First-principles data

1. siliceous ferrierite (SiO2) (space group Immm, No. 71): r2SCAN+rVV10 density 1.78 g/cm³, energy above competing phases 43 meV/atom, cohesive energy 6.52 eV/atom [expt.: SiO2 (α): density 2.6 g/cm³; SiO2 (α-quartz, P3121): cohesive energy 6.41 eV per atom]
2. Hf5Sn3 (space group P63/mcm, No. 193): r²SCAN density 11.87 g/cm³, energy above competing phases -24 meV/atom, states at Fermi level 0.45 per eV per atom
3. LiYS2 (space group R-3m, No. 166): r2SCAN+rVV10 density 3.30 g/cm³, energy above competing phases -51 meV/atom, cohesive energy 5.17 eV/atom
4. BaSr2RhBO2N (space group P4/nmm, No. 129): r2SCAN+rVV10 density 5.91 g/cm³, cohesive energy 5.52 eV/atom, states at Fermi level 0.134 per eV per atom
5. TaNb2Ge2C2 (space group P63/mmc, No. 194): r²SCAN density 8.95 g/cm³, energy above competing phases 84 meV/atom, cohesive energy 6.69 eV/atom, states at Fermi level 0.46 per eV per atom
6. SbB3N3Cl3 (space group P21, No. 4): r2SCAN+rVV10 density 2.63 g/cm³, energy above competing phases 31 meV/atom, cohesive energy 5.23 eV/atom
7. Na2Si3O7 (space group Cmc21, No. 36): r²SCAN density 2.44 g/cm³, energy above competing phases 6 meV/atom, cohesive energy 5.80 eV/atom
8. Gd2Os (space group I4/mmm, No. 139): r2SCAN+rVV10 density 10.92 g/cm³, energy above competing phases 45 meV/atom, cohesive energy 5.86 eV/atom, states at Fermi level 0.43 per eV per atom
9. NaSi6N4 (space group Cc, No. 9): r²SCAN density 2.70 g/cm³, energy above competing phases 57 meV/atom, cohesive energy 5.20 eV/atom
10. Ti3Ga2N2 (space group R-3m): r²SCAN density 5.83 g/cm³, energy above competing phases 87 meV/atom, cohesive energy 5.44 eV/atom, states at Fermi level 0.54 per eV per atom
11. CrFe2 (space group P-3m1, No. 164): r²SCAN density 7.91 g/cm³, energy above competing phases 190 meV/atom, cohesive energy 4.08 eV/atom, states at Fermi level 0.81 per eV per atom
12. KYGeO4 (space group Pnma, No. 62): r2SCAN+rVV10 density 4.16 g/cm³, energy above competing phases 12 meV/atom, cohesive energy 5.63 eV/atom